HSE03 run on Al2 As2 In1 Sb1 (I-4m2), (100) face, 4.2 Å thick layer finished: E_vac − E_CBM = 3.5 eV
r2SCAN meta-GGA run on Ca1 Mg8 Y3 (P3m1), Ti_{Y} (next to 3 Ca, 12 Mg and 1 Y), sublattice concentration 1/9 finished: lattice constant c = 9.852 Å
r2SCAN+SOC run on Cu2 Ta1 Zn3 (P4/mmm), (110) face, 6.0 Å thick layer (remark: doubtful: it includes the strain energy of another functional's geometry) finished: γ_surf = 1.8 J/m²
HSE06 hybrid DFT run on Cl2 N2 O4 Pd1 Rb2 (Cmce), (001) face, 11.6 Å thick layer finished: E_vac − E_CBM = 3.4 eV
r2SCAN+SOC run on Ga1 Ru2 V1 (Fm-3m), (110) face, 6.3 Å thick layer finished: work function = 4.7 eV
SevenNet-l3i5 (machine-learned potential) run on GaAl7Sb8 (Cm), neutral Ga-on-Sb antisite (site 3 of 8), 32-atom cell, from the pure elements finished: defect formation enthalpy ΔHf = 0.9 eV
PBE0 run on Cs2 F6 Pt1 (P-3m1), Sr_{Cs}, 25% Sr doping finished: calculated highest occupied to lowest unoccupied eigenvalue gap = 3.946 eV, total spin magnetic moment of the cell = 1 μB, largest local magnetic moment (spin contribution) = 0.543 μB
r2SCAN+SOC run on As3 Te1 Y4 (P6_3/mmc), neutral v_{As} (site 2 of 2), relative to the pure elements, supercell of 48 atoms finished: defect formation enthalpy ΔHf = 4.5 eV